crystal	system	functional	remark	work function Φ of the adsorbate/substrate system [eV]
Pt(111), with a quarter layer of O in fcc hollows (2×2)	adsorbed product of the step Ru(dmbd)(CO)3 → Ru(dmbd)(CO)2* + CO* (dmbd = 2,3-dimethylbutadiene), coverage 0.94 per nm²	r2SCAN on r2SCAN+rVV10 geometries	the program warned about the relaxation's electronic state; the product may have lower forms	4.57
W(110)-(2×1) with 0.5 ML of O in threefold hollow sites	adsorbed product of the step H2S → SH* + H* (H2S dissociates at a bond to H), coverage 0.88 per nm²	r2SCAN on r2SCAN+rVV10 geometries	the product may have lower forms	4.97
distorted cubic TaN(100) without adsorbates	adsorbed atomic O, coverage 0.65 per nm²	r2SCAN on r2SCAN+rVV10 geometries	the thin slab distorts; the surface is metastable, as it has a lower form; a lower magnetic state wasn't used; a bond of the surface opens	3.47
clean NiSi(010) surface (indexed in Pnma with b as the shortest axis)	intact adsorbed SF4, coverage 0.89 per nm²	r2SCAN on r2SCAN+rVV10 geometries	the thin slab distorts; the surface is metastable, as it has a lower form; at best metastable, as a reacted form is lower	5.43